* gaseous Cu(nacnac)(CO), name: carbonyl(N,N'-dimethyl-2,4-pentanediiminato)copper: binary-encounter-Bethe (BEB) theory on Hartree-Fock orbitals with an ωB97M-V threshold (remark: not checked against measurements; Hartree-Fock's electronic state may differ from DFT's) total EI cross section (8 eV) 0.385 Å², total EI cross section (10 eV) 1.02 Å², total EI cross section (12 eV) 1.82 Å², total EI cross section (15 eV) 3.49 Å², total EI cross section (20 eV) 8.05 Å², total EI cross section (30 eV) 15.8 Å²
* gaseous TiCl2(NEtMe), name: dichloro(ethylmethylamido)titanium: binary-encounter-Bethe (BEB) theory on Hartree-Fock orbitals with an ωB97M-V threshold (remark: not checked against measurements; Hartree-Fock's electronic state may differ from DFT's) total EI cross section (8 eV) 0.00939 Å², total EI cross section (10 eV) 0.206 Å², total EI cross section (12 eV) 0.480 Å², total EI cross section (15 eV) 2.22 Å², total EI cross section (20 eV) 6.53 Å², total EI cross section (30 eV) 12.7 Å²
* gaseous Zr(NMe2)(OH)2, name: (dimethylamido)dihydroxozirconium: binary-encounter-Bethe (BEB) theory on Hartree-Fock orbitals with an ωB97M-V threshold (remark: not checked against measurements; Hartree-Fock's electronic state may differ from DFT's) total EI cross section (8 eV) 0.521 Å², total EI cross section (10 eV) 1.08 Å², total EI cross section (12 eV) 1.73 Å², total EI cross section (15 eV) 3.12 Å², total EI cross section (20 eV) 6.30 Å², total EI cross section (30 eV) 11.0 Å²
* gaseous Zr(OtBu)3, name: tris(tert-butoxo)zirconium: binary-encounter-Bethe (BEB) theory on Hartree-Fock orbitals with an ωB97M-V threshold (remark: not checked against measurements; Hartree-Fock's electronic state may differ from DFT's) total EI cross section (8 eV) 0.594 Å², total EI cross section (10 eV) 1.05 Å², total EI cross section (12 eV) 1.64 Å², total EI cross section (15 eV) 4.31 Å², total EI cross section (20 eV) 12.7 Å², total EI cross section (30 eV) 25.5 Å²
* gaseous SnH, name: tin monohydride: binary-encounter-Bethe (BEB) theory on Hartree-Fock orbitals with an ωB97M-V threshold (remark: not checked against measurements) total EI cross section (8 eV) 0.211 Å², total EI cross section (10 eV) 0.902 Å², total EI cross section (12 eV) 1.86 Å², total EI cross section (15 eV) 2.96 Å², total EI cross section (20 eV) 4.36 Å², total EI cross section (30 eV) 5.61 Å²
* gaseous ZnH, name: zinc monohydride: binary-encounter-Bethe (BEB) theory on Hartree-Fock orbitals with an ωB97M-V threshold (remark: not checked against measurements) total EI cross section (8 eV) 0.0255 Å², total EI cross section (10 eV) 0.402 Å², total EI cross section (12 eV) 0.803 Å², total EI cross section (15 eV) 1.49 Å², total EI cross section (20 eV) 2.32 Å², total EI cross section (30 eV) 3.27 Å²
* gaseous BF2(NH3), name: amminedifluoroboron: binary-encounter-Bethe (BEB) theory on Hartree-Fock orbitals with an ωB97M-V threshold (remark: not checked against measurements) total EI cross section (8 eV) 0.157 Å², total EI cross section (10 eV) 0.440 Å², total EI cross section (12 eV) 0.678 Å², total EI cross section (15 eV) 0.949 Å², total EI cross section (20 eV) 1.65 Å², total EI cross section (30 eV) 3.59 Å²
* gaseous La(iPr-fmd)2, name: bis(N,N'-diisopropylformamidinato)lanthanum: binary-encounter-Bethe (BEB) theory on Hartree-Fock orbitals with an ωB97M-V threshold (remark: not checked against measurements; Hartree-Fock's electronic state may differ from DFT's) total EI cross section (8 eV) 3.81 Å², total EI cross section (10 eV) 5.19 Å², total EI cross section (12 eV) 6.57 Å², total EI cross section (15 eV) 10.2 Å², total EI cross section (20 eV) 19.6 Å², total EI cross section (30 eV) 33.9 Å²
* gaseous AgCp, name: (cyclopentadienyl)silver: binary-encounter-Bethe (BEB) theory on Hartree-Fock orbitals with an ωB97M-V threshold (remark: not checked against measurements; Hartree-Fock's electronic state may differ from DFT's) total EI cross section (8 eV) 0.335 Å², total EI cross section (10 eV) 1.49 Å², total EI cross section (12 eV) 2.49 Å², total EI cross section (15 eV) 4.17 Å², total EI cross section (20 eV) 7.59 Å², total EI cross section (30 eV) 12.4 Å²
* gaseous AlH(OSiH3), name: hydrido(siloxo)aluminium: binary-encounter-Bethe (BEB) theory on Hartree-Fock orbitals with an ωB97M-V threshold (remark: not checked against measurements) total EI cross section (8 eV) 0.0357 Å², total EI cross section (10 eV) 0.428 Å², total EI cross section (12 eV) 0.768 Å², total EI cross section (15 eV) 1.82 Å², total EI cross section (20 eV) 3.95 Å², total EI cross section (30 eV) 6.77 Å²
* gaseous HfCp2(OH), name: bis(cyclopentadienyl)(hydroxo)hafnium: binary-encounter-Bethe (BEB) theory on Hartree-Fock orbitals with an ωB97M-V threshold (remark: not checked against measurements; Hartree-Fock's electronic state may differ from DFT's) total EI cross section (8 eV) 0.728 Å², total EI cross section (10 eV) 1.79 Å², total EI cross section (12 eV) 3.53 Å², total EI cross section (15 eV) 6.15 Å², total EI cross section (20 eV) 11.7 Å², total EI cross section (30 eV) 19.9 Å²
* gaseous LaCp2, name: bis(cyclopentadienyl)lanthanum: binary-encounter-Bethe (BEB) theory on Hartree-Fock orbitals with an ωB97M-V threshold (remark: not checked against measurements; Hartree-Fock's electronic state may differ from DFT's) total EI cross section (8 eV) 3.01 Å², total EI cross section (10 eV) 4.72 Å², total EI cross section (12 eV) 6.83 Å², total EI cross section (15 eV) 9.45 Å², total EI cross section (20 eV) 14.5 Å², total EI cross section (30 eV) 21.5 Å²
* gaseous LiMe, name: methyllithium: binary-encounter-Bethe (BEB) theory on Hartree-Fock orbitals with an ωB97M-V threshold (remark: not checked against measurements) total EI cross section (8 eV) 0.117 Å², total EI cross section (10 eV) 0.720 Å², total EI cross section (12 eV) 1.25 Å², total EI cross section (15 eV) 2.37 Å², total EI cross section (20 eV) 3.82 Å², total EI cross section (30 eV) 5.42 Å²
* gaseous SnEt2Cl, name: chlorodiethyltin: binary-encounter-Bethe (BEB) theory on Hartree-Fock orbitals with an ωB97M-V threshold (remark: not checked against measurements) total EI cross section (8 eV) 0.0524 Å², total EI cross section (10 eV) 0.418 Å², total EI cross section (12 eV) 1.01 Å², total EI cross section (15 eV) 2.98 Å², total EI cross section (20 eV) 7.26 Å², total EI cross section (30 eV) 13.1 Å²
* gaseous Cr(PF3)3, name: tris(trifluorophosphine)chromium: binary-encounter-Bethe (BEB) theory on Hartree-Fock orbitals with an ωB97M-V threshold (remark: not checked against measurements; Hartree-Fock's electronic state may differ from DFT's; a ground state's spin is unsure) total EI cross section (8 eV) 0.137 Å², total EI cross section (10 eV) 0.483 Å², total EI cross section (12 eV) 0.828 Å², total EI cross section (15 eV) 1.50 Å², total EI cross section (20 eV) 3.09 Å², total EI cross section (30 eV) 8.18 Å²
* gaseous SnMe(NMe2)2, name: bis(dimethylamido)(methyl)tin: binary-encounter-Bethe (BEB) theory on Hartree-Fock orbitals with an ωB97M-V threshold (remark: not checked against measurements; its ionization threshold is unsure) total EI cross section (8 eV) 0.226 Å², total EI cross section (10 eV) 0.805 Å², total EI cross section (12 eV) 1.75 Å², total EI cross section (15 eV) 3.66 Å², total EI cross section (20 eV) 8.52 Å², total EI cross section (30 eV) 15.6 Å²
* gaseous HfH2Cl, name: chlorodihydridohafnium: binary-encounter-Bethe (BEB) theory on Hartree-Fock orbitals with an ωB97M-V threshold (remark: not checked against measurements; Hartree-Fock's electronic state may differ from DFT's) total EI cross section (8 eV) 0.0133 Å², total EI cross section (10 eV) 0.275 Å², total EI cross section (12 eV) 0.609 Å², total EI cross section (15 eV) 1.99 Å², total EI cross section (20 eV) 4.36 Å², total EI cross section (30 eV) 6.97 Å²
* gaseous ScMe2, name: dimethylscandium: binary-encounter-Bethe (BEB) theory on Hartree-Fock orbitals with an ωB97M-V threshold (remark: not checked against measurements; Hartree-Fock's electronic state may differ from DFT's) total EI cross section (8 eV) 0.518 Å², total EI cross section (10 eV) 1.02 Å², total EI cross section (12 eV) 1.84 Å², total EI cross section (15 eV) 3.19 Å², total EI cross section (20 eV) 5.74 Å², total EI cross section (30 eV) 8.74 Å²
* gaseous Cu(CO)2, name: dicarbonylcopper: binary-encounter-Bethe (BEB) theory on Hartree-Fock orbitals with an ωB97M-V threshold (remark: not checked against measurements; Hartree-Fock's electronic state may differ from DFT's) total EI cross section (8 eV) 0.439 Å², total EI cross section (10 eV) 0.830 Å², total EI cross section (12 eV) 1.14 Å², total EI cross section (15 eV) 1.52 Å², total EI cross section (20 eV) 2.56 Å², total EI cross section (30 eV) 4.82 Å²
* gaseous CaCl, name: calcium monochloride: binary-encounter-Bethe (BEB) theory on Hartree-Fock orbitals with an ωB97M-V threshold (remark: not checked against measurements) total EI cross section (8 eV) 1.26 Å², total EI cross section (10 eV) 2.17 Å², total EI cross section (12 eV) 2.99 Å², total EI cross section (15 eV) 4.59 Å², total EI cross section (20 eV) 6.35 Å², total EI cross section (30 eV) 7.86 Å²
* gaseous AlH(SiMe3), name: hydrido(trimethylsilyl)aluminium: binary-encounter-Bethe (BEB) theory on Hartree-Fock orbitals with an ωB97M-V threshold (remark: not checked against measurements) total EI cross section (8 eV) 0.434 Å², total EI cross section (10 eV) 1.10 Å², total EI cross section (12 eV) 2.03 Å², total EI cross section (15 eV) 3.84 Å², total EI cross section (20 eV) 7.86 Å², total EI cross section (30 eV) 12.9 Å²
* gaseous MoCpBr2, name: dibromo(cyclopentadienyl)molybdenum: binary-encounter-Bethe (BEB) theory on Hartree-Fock orbitals with an ωB97M-V threshold (remark: not checked against measurements; Hartree-Fock's electronic state may differ from DFT's) total EI cross section (8 eV) 0.0459 Å², total EI cross section (10 eV) 0.367 Å², total EI cross section (12 eV) 1.73 Å², total EI cross section (15 eV) 4.97 Å², total EI cross section (20 eV) 9.99 Å², total EI cross section (30 eV) 16.7 Å²
* gaseous RhCp(CO)(OH2), name: aqua(carbonyl)(cyclopentadienyl)rhodium: binary-encounter-Bethe (BEB) theory on Hartree-Fock orbitals with an ωB97M-V threshold (remark: not checked against measurements; Hartree-Fock's electronic state may differ from DFT's) total EI cross section (8 eV) 0.413 Å², total EI cross section (10 eV) 1.13 Å², total EI cross section (12 eV) 2.31 Å², total EI cross section (15 eV) 4.27 Å², total EI cross section (20 eV) 8.22 Å², total EI cross section (30 eV) 14.6 Å²
* gaseous Ge(NMe2)2, name: bis(dimethylamido)germanium: binary-encounter-Bethe (BEB) theory on Hartree-Fock orbitals with an ωB97M-V threshold (remark: not checked against measurements) total EI cross section (8 eV) 0.0669 Å², total EI cross section (10 eV) 0.619 Å², total EI cross section (12 eV) 1.63 Å², total EI cross section (15 eV) 3.31 Å², total EI cross section (20 eV) 7.29 Å², total EI cross section (30 eV) 13.3 Å²